{"compound": "AlMoIrRh", "space_group": "Pmmm, No. 47", "method": "RPA@r2SCAN", "heat of formation [eV per atom]": -0.28}
{"compound": "UNTe", "space_group": "P4/nmm", "method": "DFT (LDA)", "remark": "doubtful: it relaxed to a cell whose proportions differ from the given one's by over 8%", "heat of formation [eV per atom]": -1.32}
{"compound": "Ba2ScBiZr2O9", "space_group": "Cmmm, No. 65", "method": "DFT (r2SCAN)", "heat of formation [eV per atom]": -3.17}
{"compound": "Mn3CuPtNi7", "space_group": "Pmmm", "method": "DFT (r2SCAN)", "remark": "doubtful: it includes the strain energy of another functional's geometry", "heat of formation [eV per atom]": -0.23}
{"compound": "RbNaMnH6", "space_group": "F-43m, No. 216", "method": "rSCAN", "remark": "doubtful: it includes the strain energy of another functional's geometry", "heat of formation [eV per atom]": -0.16}
{"compound": "Cd3S2Se", "space_group": "P63mc", "method": "DFT (r2SCAN)", "heat of formation [eV per atom]": -0.78}
{"compound": "Cu2CdSnS2Se2", "space_group": "Amm2, No. 38", "method": "rMS-RPBEl", "remark": "doubtful: it includes the strain energy of another functional's geometry", "heat of formation [eV per atom]": -0.28}
{"compound": "Ba4CuAgSb2O8", "space_group": "I4/mmm, No. 139", "method": "MACE-MPA-0 (machine-learned potential)", "heat of formation [eV per atom]": -1.63}
{"compound": "MoPbO2", "space_group": "P3m1, No. 156", "method": "hybrid DFT (HSE06)", "remark": "doubtful: it includes the strain energy of another functional's geometry", "heat of formation [eV per atom]": -0.97}
{"compound": "ordered TiCoCuGa0.5Al0.5", "space_group": "P-4m2, No. 115", "method": "DFT (r2SCAN)", "heat of formation [eV per atom]": -0.35}
{"compound": "Li2TlICl2", "space_group": "I-42m, No. 121", "method": "DFT (r2SCAN)", "heat of formation [eV per atom]": -1.60}
{"compound": "Rb2TeO4", "space_group": "I4/mmm", "method": "hybrid DFT (HSE06)", "remark": "doubtful: it includes the strain energy of another functional's geometry", "heat of formation [eV per atom]": -1.36}